Within DFT-r2SCAN, SmAg2Ge2 (space group I4/mmm, No. 139) is found to have a density of 8.50 g/cm³, an energy above competing phases of -3 meV/atom and a states at Fermi level of 0.20 per eV per atom.
Within DFT-PBE, Fe2CoGa (space group P-43m, No. 215) is found to have a density of 8.47 g/cm³, an energy above competing phases of 26 meV/atom, a cohesive energy of 4.52 eV/atom and a states at Fermi level of 0.90 per eV per atom.
Within DFT-r2SCAN, Ta3Ir4Pd (space group P4/mmm, No. 123) is found to have a density of 19.12 g/cm³, an energy above competing phases of 61 meV/atom, a cohesive energy of 7.65 eV/atom and a states at Fermi level of 0.54 per eV per atom.
K3Ru4P5 (space group Cmcm, No. 63) was studied in r2SCAN+rVV10, where its density equals 3.95 g/cm³, its energy above competing phases equals 94 meV/atom, its cohesive energy equals 4.53 eV/atom and its states at Fermi level equals 0.28 per eV per atom.
Within r2SCAN+U, MoOF2 (space group Cc, No. 9) is found to have a density of 4.70 g/cm³ and an energy above competing phases of 41 meV/atom.
Within DFT-r2SCAN, CaSO4 (space group I4_1/a, No. 88) is found to have a density of 3.31 g/cm³ and a cohesive energy of 5.07 eV/atom. Experimentally, CaSO4 (Cmcm) has a cohesive energy of 2887.8 kJ/mol (298 K, standard enthalpy of atomisation). Experimentally, CaSO4 (anhydrite, Cmcm) has a density of 2.98 g/cm³ (specific gravity).
Within r2SCAN+rVV10, Lu4Bi3 (space group I-43d, No. 220) is found to have a density of 11.55 g/cm³, an energy above competing phases of 81 meV/atom, a cohesive energy of 4.43 eV/atom and a states at Fermi level of 0.54 per eV per atom.
HS3Cl3F2 (space group P1, No. 1) (without spin polarization) was studied in r2SCAN+D4, where its density equals 1.99 g/cm³.
Within DFT-r2SCAN, CaFe2Si2 (space group I4/mmm, No. 139) is found to have a density of 4.42 g/cm³, a cohesive energy of 4.50 eV/atom and a states at Fermi level of 0.395 per eV per atom.
Within DFT-PBE, CsGdCdTe3 (space group Cmcm, No. 63) is found to have a density of 5.48 g/cm³, an energy above competing phases of -20 meV/atom and a cohesive energy of 3.19 eV/atom. In experiments on it, the density is 5.829 g/cm³ (orthorhombic, X-ray density).
Within r2SCAN+rVV10, Na2ZnCl4 (space group Pnma) is found to have a density of 2.48 g/cm³, an energy above competing phases of -12 meV/atom and a cohesive energy of 3.16 eV/atom.
Within DFT-PBE, BaHf(BO3)2 (space group R-3) is found to have a density of 5.37 g/cm³, an energy above competing phases of 1 meV/atom and a cohesive energy of 6.91 eV/atom.
CsMnAs (space group P4/nmm, No. 129) was studied in r2SCAN+rVV10, where its density equals 5.15 g/cm³, its energy above competing phases equals -133 meV/atom and its cohesive energy equals 3.11 eV/atom.
Within DFT-r2SCAN, AgGaO2 (space group Pna21) is found to have a density of 6.39 g/cm³, an energy above competing phases of 89 meV/atom and a cohesive energy of 4.18 eV/atom.
Within DFT-r2SCAN, La4N2S3 (space group Pnnm, No. 58) is found to have a density of 5.25 g/cm³, an energy above competing phases of -50 meV/atom and a cohesive energy of 6.01 eV/atom.
ZnHfN2 (space group P2/m) was studied in DFT-r2SCAN, where its density equals 9.30 g/cm³ and its cohesive energy equals 5.46 eV/atom.
BaTiOF4 (space group Pbcm, No. 57) was studied in DFT-r2SCAN, where its density equals 4.70 g/cm³, its energy above competing phases equals -25 meV/atom and its cohesive energy equals 5.78 eV/atom.
DyPd2Ga (space group P63/mmc) was studied in DFT-PBE, where its density equals 9.74 g/cm³, its energy above competing phases equals 3 meV/atom and its states at Fermi level equals 0.54 per eV per atom.
Within r2SCAN+rVV10, KLiMgSe2 (space group I-4m2, No. 119) is found to have a density of 3.09 g/cm³, an energy above competing phases of -18 meV/atom and a cohesive energy of 3.42 eV/atom.
SrCdPF (space group P4/nmm, No. 129) was studied in DFT-r2SCAN, where its density equals 5.13 g/cm³ and its cohesive energy equals 3.80 eV/atom.
Within r2SCAN+rVV10, Ba(IO3)2 (space group P-3, No. 147) is found to have a density of 5.07 g/cm³, an energy above competing phases of 44 meV/atom and a cohesive energy of 3.62 eV/atom. In experiments on Ba(IO3)2 (C2/c), the density is 5.23 g/cm³ (293 K).
MgBeI4 (space group I41/a) was studied in DFT-r2SCAN, where its density equals 3.94 g/cm³, its energy above competing phases equals 44 meV/atom and its cohesive energy equals 2.66 eV/atom.
Within r2SCAN+rVV10, Cs5Cd2Tl10 (space group Amm2, No. 38) is found to have a density of 7.47 g/cm³, an energy above competing phases of 12 meV/atom, a cohesive energy of 1.94 eV/atom and a states at Fermi level of 0.20 per eV per atom.
Within DFT-PBE, AgAsS2 (space group P2_1/c, No. 14) is found to have a density of 4.33 g/cm³, an energy above competing phases of 42 meV/atom and a cohesive energy of 2.99 eV/atom. Experiment gives AgAsS2 (smithite, C2/c) a density of 4.93 g/cm³ (calculated from X-ray cell).
Within r2SCAN+U+rVV10, AlCrF5 (space group C2/m, No. 12) is found to have a density of 3.42 g/cm³ and an energy above competing phases of 23 meV/atom.
Ac3CmBi4 (space group I4/mmm, No. 139) was studied in DFT-r2SCAN, where its density equals 9.30 g/cm³, its energy above competing phases equals 31 meV/atom, its cohesive energy equals 4.12 eV/atom and its states at Fermi level equals 0.02 per eV per atom.
Within r2SCAN+rVV10, beta-Na2S2 (space group P63/mmc) is found to have a density of 2.12 g/cm³, an energy above competing phases of -14 meV/atom and a cohesive energy of 3.11 eV/atom. When Na2S2 (P63/mmc) is measured, the density is 2.05 g/cm³ (β, Li2O2 type).
YRe2 (space group P63/mmc) was studied in DFT-r2SCAN, where its density equals 13.75 g/cm³, its energy above competing phases equals -174 meV/atom, its cohesive energy equals 6.63 eV/atom and its states at Fermi level equals 0.71 per eV per atom.
PdPtBr4 (space group P-1, No. 2) was studied in DFT-r2SCAN, where its density equals 6.04 g/cm³, its energy above competing phases equals 10 meV/atom and its cohesive energy equals 2.88 eV/atom.
Within DFT-r2SCAN, ThRhGe (space group Cmcm, No. 63) is found to have a density of 10.56 g/cm³, an energy above competing phases of 10 meV/atom, a cohesive energy of 6.07 eV/atom and a states at Fermi level of 0.78 per eV per atom.
Within r2SCAN+U, CaCr2F10 (space group C2, No. 5) is found to have a density of 2.89 g/cm³ and an energy above competing phases of 11 meV/atom.
Within DFT-r2SCAN, ErRh2Zn (space group Fm-3m, No. 225) is found to have a density of 11.33 g/cm³, an energy above competing phases of 23 meV/atom and a states at Fermi level of 0.51 per eV per atom.